Computed values

amorphous SiO2 with 4.1 OH per nm², reaction O-H* + O-Ga(OH)2* → (O)2Ga(OH)* + H2O (condensation; following O-H* + GaMe3 → O-GaMe2* + CH4 and then O-GaMe2* + H2O → O-GaMe(OH)* + CH4 and then O-GaMe(OH)* + H2O → O-Ga(OH)2* + CH4; the grafted Ga is bonded to one O and one OH of the surface), 1.45 nm² cell / transition-state theory on RPBE//r2SCAN+rVV10 (remark: not checked against measurements; one patch of a glass that a learned potential made; the products lie above the transition state) / log₁₀(k/s⁻¹) for barrier crossing at 100 °C: 7.0 / log₁₀(k/s⁻¹) for barrier crossing at 200 °C: 8.1 / log₁₀(k/s⁻¹) for barrier crossing at 300 °C: 8.9 / log₁₀(k/s⁻¹) for barrier crossing at 400 °C: 9.4
amorphous Si3N4 with 4.3 F and 4.3 NH per nm², etch step ClF3(g) → ClF2 (on a further N) + F (on the site's own Si), with none of the surface's bonds parted (the first reaction of ClF3 near the Si-N back bond of (*N)SiF3; once the site has reacted with 2 HF), at a site with one Si that starts bonded to F at 1.57, F at 1.58, F at 1.58 and N at 1.67 Å, 1.16 nm² cell / transition-state theory on rev-vdW-DF2//r2SCAN+rVV10 (remark: r2SCAN+rVV10 missed its lab check on barriers; another bond may react more easily; its edge-sharing tetrahedra may be unusually reactive; one patch of a glass that a learned potential made; one site of one small amorphous model; the surface is metastable, as it has a lower form) / log10 of the rate constant in s⁻¹ for reaction from the adsorbed state at 25 °C: 10.4 / log10 of the rate constant in s⁻¹ for reaction from the adsorbed state at 250 °C: 11.2 / log10 of the rate constant in s⁻¹ for reaction from the adsorbed state at 600 °C: 11.5